1. Pd_W substitutional defect in amorphous Ta40W35Si25, mean over sites: PBEsol on r2SCAN geometries (remark: not checked against measurements; a learned potential made the glass; only 1 site gave a value; sites were chosen for an easy hop of the host's atom) dopant–vacancy pair binding energy, adjacent W vacancy, positive if attractive 0.27 eV, ΔE‡ for the hop into a neighboring W vacancy 2.23 eV, Q − Q_self for the vacancy hop, with W as the self-diffusing atom (barrier difference less binding) -0.78 eV
2. gas-phase GaHF2 + SiH4 ligand-exchange product complex before dissociation into GaH2F and SiH3F, singlet: ωB97X-D3(BJ) entropy change from the isolated reactants at 298 K and 1 bar -129.7 J/(mol K), net charge of the first reactant fragment from Hirshfeld population analysis -0.11 e
3. wet-etch step in which aqueous HF breaks the In-O bond of In(OH)2(H2O)-OGa(OH)2(H2O) (cluster model of an IGZO- or ITO-type oxide of In, Ga, Zn or Sn), 3 further explicit waters, etchant at 1 mol/L, a path on which the metal first binds the new group: LC-ωPBE-D3(BJ)/SMD//B3LYP-D4 (remark: this method missed its lab check; includes the metal's uptake of water; the metal may hold too few waters; forms with a further bridge, which can be much lower, were left out) Gibbs free energy change from the separated reactants to the product complex at 25 °C -59.7 kJ mol⁻¹
4. theta-Al2O3 (space group C2/m), F on O's site next to Mg on Al's site, charge -1, spin 1/2, on the O site with 3 Al at a mean 1.83 Å and the Al site with 6 O at a mean 1.93 Å, about C1 symmetry, nucleus: Mg with 5 O at 1.97 to 2.16 Å and 1 F at 2.14 Å, part of the defect, 3.23 Å from the atom with the most spin: r2SCAN on HSE06 geometries (remark: this charge is never the stable one; the isotropic part lacks core polarization) isotropic part of the ²⁵Mg hyperfine tensor -3.01 MHz, b(²⁵Mg) = (A∥ − a)/2 -0.39 MHz
5. polar orthorhombic (Pca21) Hf0.5Zr0.5O2 with Sn on 6.25% of the cation sites, clamped to the polar phase's (001) plane at -2% biaxial strain, in its own lowest orientation, one quasi-random Hf15Zr15Sn2O64 cell: PBEsol (remark: not checked against measurements) shortest edge length of the pseudo-cubic unit cell 4.932 angstrom, intermediate axis length of the pseudocubic unit cell 5.143 angstrom, longest pseudocubic axis 5.267 angstrom
6. the reaction CCHCHCHC* → CCHCHCC* + H* on Si-terminated Mo5Si3(110): rev-vdW-DF2 (remark: not checked against measurements) reaction energy with each species adsorbed separately 0.53 eV
7. a Si dangling bond (backed by three Si) near the interface of HfO2 on Si(001), 0.7 Å into the Si from interface 2, the lower (001) face of Si against HfO2, total charge 0, reaction: Si-H + H2O → Si-OH + H2: RPBE (remark: one path at one site in one model; an end point may not be fully relaxed; the path dips below its end; not checked against measurements) final-state energy minus the summed energies of the separate neutral passivated site and gas-phase H2O molecule -0.71 eV
8. Cs adatom on suspended single-layer 1H-MoS2 with a single Nb_Mo substitution: HSE06+rVV10 on r2SCAN+rVV10 geometries (remark: not checked against measurements) cross-layer diffusion barrier starting at the landing site 14.86 eV
9. pristine (0001) surface of hexagonal La2O3, ordered monolayer of the thiol C10H5F17S (R-SH → RS* + H*, R = 1H,1H,2H,2H-perfluorodecyl, H* on a surface anion), 2.49 molecules per nm², 1 per cell: BEEF-vdW on rev-vdW-DF2 geometries (remark: not checked against measurements; includes a rearrangement of the surface) SAM formation energy per molecule vs the unfunctionalized surface and gas-phase precursor (negative if exothermic) -1.72 eV
10. zinc-blende gallium monoarsenide, nitrogen atom occupying an arsenic lattice site neighboring a selenium atom occupying an arsenic lattice site (NAs–SeAs), charge 0, spin 1/2, about Cs symmetry, nucleus: Ga with 1 N at 2.07 Å and 3 As at 2.49 to 2.50 Å, 3.29 Å from the atom with the most spin: HSE06 (remark: this charge is never the stable one; the cell is far too small for this state; rough, as it's sensitive to the k-mesh; the isotropic part lacks core polarization) smallest-magnitude principal value of the ⁶⁹Ga hyperfine tensor 152 MHz, ⁶⁹Ga principal hyperfine coupling constant (second largest in magnitude) 152 MHz, largest-magnitude principal value of the ⁶⁹Ga hyperfine tensor 167 MHz
11. the reaction MoO2Cl2* + SiI3* → MoO2Cl* + SiClI3* on Mo/Si-terminated tetragonal MoSi2(110): harmonic transition-state theory on optB88-vdW//rev-vdW-DF2 (remark: the same calculation in rev-vdW-DF2 missed its lab check on barriers) log₁₀(k1/s⁻¹), forward step, per site with θ = 1 for each adsorbed reactant, T = 200 °C 1.7, log₁₀(k1/s⁻¹), forward step, per site with θ = 1 for each adsorbed reactant, T = 300 °C 3.6, log₁₀(k1/s⁻¹), forward step, per site with θ = 1 for each adsorbed reactant, T = 400 °C 5.0, log10 of the backward rate constant in site⁻¹ s⁻¹ at 300 °C and unit coverages 7.9
12. substoichiometric polar Pca2_1 Hf0.5Zr0.5O2 with uncompensated oxygen vacancies occupying 1.56% of the O sublattice, (111) film at -2% biaxial strain, one quasi-random Hf16Zr16O63 cell, lowest unconstrained path found for polarization reversal in 32 formula units: HSE06 on r2SCAN+rVV10 geometries theoretical bandgap (at the transition state) 2.57 eV
13. hexagonal NbSi2 (niobium disilicide) (space group P6222), Be in solid solution, rich limits set by the pure elements or spontaneous vacancies, ignoring other compounds: r²SCAN (remark: this method missed its lab check) equilibrium Ea for Si-vacancy-assisted diffusion from the ground-state site, Nb-rich 2.58 eV, Si-rich equilibrium activation enthalpy of diffusion via V_Si, with its most stable site as the zero of energy 3.38 eV
14. amorphous GaZnO_x (Ga/Zn = 1/1), Ga atom (bonded to 4 O; 3.28 Å from the defect) at interstitial H (charge -1; as H on metal; nearest metals Zn at 1.6 Å, Zn at 1.8 Å, Ga at 2.9 Å, Zn at 3.2 Å and Zn at 3.3 Å): r²SCAN (remark: not checked against measurements; a learned potential made the glass; usually not the lowest form at this charge; without the cell's charged background, about 0.2 eV higher per unit of positive charge; with the core hole its sign may differ) initial-state Ga 1s core-level shift (CLS) from the mean Ga binding energy in the defect-free film -0.10 eV, initial-state chemical shift of the Ga 1s XPS binding energy from the same atom's defect-free value -0.03 eV
15. substrate-free Hf0.5Zr0.5O2 film with a thickness of 8 cation layers, cut parallel to the (011) plane of the polar Pca21 crystal, polar axis c, Hf and Zr in alternate planes, with 3 H2O taken up on each face and 1 × (H⁺ taken off on the positive face and H⁺ added on the negative face) per 37 Å² cell: one-shot HSE06 on r2SCAN+rVV10 orbitals and geometries (remark: this method missed its lab check; some molecules are loosely bound and turn easily; sensitive to the arrangement of H; the k-mesh can miss a band edge) bulk-referenced IP on the negative side of the polarization 7.45 eV
16. gas-phase ion-pair formation e⁻ + ZrH(vinyl)3 → Zr(vinyl)3⁺ (rearranged) + H⁻ + e⁻: PBE0-D3(BJ)//ωB97X-D3(BJ) (remark: not checked against measurements) 0 K thermochemical threshold energy 7.73 eV
17. cyclo[C(CH2)CHCHCHCH]* → cyclo[C(CH2)CCHCHCH]* + H* step on D0₂₃-ZrAl3(110) (Al termination): optB88-vdW//rev-vdW-DF2 (remark: the same calculation in rev-vdW-DF2 missed its lab check) forward activation barrier from the adsorbed reactant 1.35 eV, apparent activation energy relative to the gas-phase reactant -0.61 eV
18. gas-phase dissociative electron attachment e⁻ + SnCl2(NEtMe) → SnCl2 + NEtMe⁻: CCSD(T)//ωB97X-D3(BJ) (remark: not checked against measurements) 0 K thermochemical threshold energy 0.45 eV
19. amorphous InGaO_x (In/Ga = 2/1), O atom (bonded to 2 In and 2 Ga; 3.97 Å from the defect) at interstitial H (charge -1; as a hydroxyl; nearest metals In at 2.4 Å, In at 2.5 Å, In at 2.5 Å, In at 2.9 Å and Ga at 3.2 Å): LAK on r2SCAN geometries (remark: such values missed their lab check; a learned potential made the glass; it may ionize in a larger cell; metals trap two of the electrons, and in HSE06 such forms are almost never as stable as charge +1; includes a lasting rearrangement of the glass) NQCC C_Q for ¹⁷O -1.50 MHz
20. bare (0001)-oriented Ru, band of the bend of CH bonded to two C and Ru (mixed with the C-C stretch of CH bonded to two C and Ru; the highest in wavenumber of 7 such; one mode per cell) at the reacting site after the step C5H5* → C5H4* + H* (earlier: Cp is adsorbed alone), 1.0 nm² cell: rev-vdW-DF2 (remark: such values missed their lab check in r2SCAN+rVV10; the product may have lower forms) harmonic normal-mode frequency 1290 cm^-1
21. cubic Mo (molybdenum) (space group Im-3m), random substitution of molybdenum by tin, 12.0 per 100 lattice sites: PBEsol theoretical density 10.4 g/cm^3, volume dilatation referred to a perfect lattice of as many sites (uncertain by no less than 0.5 percentage points) 3.5 %
22. CH2CHCCH* → CH2CHCC* + H* on the Al-terminated Ni2Al3(10-11) surface: optB88-vdW//rev-vdW-DF2 (remark: not checked against measurements) reaction energy with each species adsorbed separately 0.36 eV
23. tetragonal SrTiO3 (space group I4/mcm), Ir on Ti's site, charge -1: r²SCAN (remark: such values missed their lab check) O 1s binding-energy shift from the defect-free crystal in the initial-state approximation (average of 6 atoms 2.0 Å from the defect center) 0.53 eV
24. amorphous InZnO_x (In/Zn = 5/1), O atom (bonded to 3 In; 1.73 Å from the defect) at an O vacancy holding two H (charge +2; as one H on metal and a hydroxyl; the missing O was bonded to 3 In; nearest metals In at 1.9 Å, In at 2.2 Å, In at 2.7 Å, In at 3.1 Å and In at 3.3 Å): HSE06 on r2SCAN geometries (remark: such values missed their lab check; a learned potential made the glass) NQCC C_Q for ¹⁷O 3.63 MHz
25. bare Si0.5Ge0.5(100), with buckled dimers (p(2×2)), surface Si atom (bonded to Si and 2 Ge, and to F of the adsorbate; 0.4 Å below the adsorbate-free surface's top heavy atom) beside reacted SF6 (split into F3S (on Ge), F (on Ge) and 2 × F (on Si)), coverage 0.82 per nm²: r2SCAN ΔSCF on r2SCAN+rVV10 geometries (remark: its lab check passed, but had no case like this; one random arrangement of the alloy; other products may be lower) binding energy Eb of the silicon 2p3/2 level with respect to the vacuum level of the surface without adsorbates (calibrated to one measured line) 105.38 eV, Si 2p3/2 CLS relative to the substrate component 1.17 eV, initial-state contribution to the Si 2p3/2 core-level shift relative to the substrate peak 0.77 eV, relaxation contribution to the Si 2p3/2 chemical shift with respect to the substrate peak 0.40 eV
26. hexagonal Ti5Si3 (pentatitanium trisilicide) (space group P63/mcm), Os in solid solution, rich limits set by the pure elements or spontaneous vacancies, ignoring other compounds: PBEsol on r2SCAN geometries (remark: not checked against measurements; a lower, disordered structure isn't counted; this route is in doubt) Q_int (equilibrium, Ti-rich, from the most stable site) 2.12 eV, Q_int (equilibrium, Si-rich, from the most stable site) 3.04 eV
27. an O vacancy holding one H in amorphous In-Mg oxide (In:Mg = 5:1): DD-PBE0 (remark: a learned potential made the glass; not checked against measurements) σ over sites of the lowest single-hop barrier for metal-bonded H to hydroxyl, charge +1 0.12 eV
28. GaAlAs2 (P-4m2) at a substitutional Cd doping level of 1.4×10²¹/cm³ (12.5% of Ga positions), ordered alloy, periodic array of neutral dopants, at the undoped r2SCAN lattice, no spin-orbit coupling: LAK on r2SCAN geometries (remark: the same calculation in HSE06 missed its lab check) theoretical shift in band-gap energy when the undoped host is given as many holes, balanced by a uniform negative background charge 0.018 eV, absorption-edge upshift ΔE (undoped host + jellium, same hole concentration p) 0.340 eV, m*h,opt of the undoped host at matched carrier density with jellium compensation 0.529 m₀, unscreened plasma frequency ħω_p (undoped host, same hole density, compensating jellium) 1.89 eV
29. reaction Ru(C6H6)(chd)* → Ru(cyclo[CH2CHCHCHCHCH])(C6H6)* + H* on Al-terminated RuAl(100) precovered with 1.9 CH3CH(CH2)CH3 per nm², 1.61 nm² cell, chd: 1,3-cyclohexadiene: harmonic transition-state theory on RPBE//rev-vdW-DF2 (remark: may be too fast, as any rise to the separated fragments isn't counted; the reactant is unbound in this method, so this means little) lg(k_fwd/s⁻¹) at 200 °C 0.8, lg(k_fwd/s⁻¹) at 300 °C 3.0, lg(k_fwd/s⁻¹) at 400 °C 4.5
30. CHCC(O)O adsorbate on Ir(100): rev-vdW-DF2 net charge of the adsorbed species by Bader analysis -0.87 e, work-function difference between the surface with and without the adsorbate, one adsorbate per 1.19 nm² 0.25 eV, maximum harmonic vibrational wavenumber of the adsorbate 3004 cm^-1
31. amorphous La2Si2O7, reaction La-O + H2S → La-SH + H-O of one molecule with one La-O bond, at one 2.64 Å bond picked for a low transition state and for a low product, with the attacked La bonded to 9 O, and the leaving O to 3 La at angles of 95° and 138° to the bond: transition-state theory on r2SCAN+rVV10 (remark: not checked against measurements; a learned potential made the glass; other bonds change too; may be several orders of magnitude too high; the search is unsure in glasses with a metal; the attacked bond doesn't fully break; no tunnelling or back reaction) log10 of the rate constant in s⁻¹ from the pre-reaction complex at 25 °C 9.9, log10(r/s⁻¹) for the per-bond rate r at 25 °C and an equilibrium gas pressure of 1 bar 9.9
32. clean TiN(100) surface, Ta atom (in Cl4Ta; bonded to 4 Cl, and to N of the surface) of the adsorbed product of the step TaCl5 → TaCl4* + Cl*, coverage 0.86 per nm²: r2SCAN on r2SCAN+rVV10 geometries (remark: the product may have lower forms) Q_Bader of Ta (ground state) 1.93 e, QTAIM charge of Ta in the presence of the core hole, including the hole's charge 1.43 e, Bader electrons gained by the adsorbate upon core-hole creation (overestimates the charge transfer) 1.32